TlZr2C MAX phase(0001) surface by the study of adsorption in HSE06 (starting from r²SCAN's structures) → adsorption energy of H by HSE06 -1.597 eV
Ag3PrTe3 (R-3) by a learned potential, harmonic, on a structure that the potential relaxed and DFT didn't → lowest optical phonon at Γ (negative if imaginary) by a learned potential 33 cm⁻¹, highest phonon at Γ without the LO shift by a learned potential 148 cm⁻¹, lowest phonon among the waves that double the cell (negative if imaginary) by a learned potential 20 cm⁻¹, most imaginary phonon (negative, or 0 if there is none) by a learned potential 0 cm⁻¹, top of the phonon spectrum by a learned potential 163 cm⁻¹, mean phonon frequency by a learned potential 92 cm⁻¹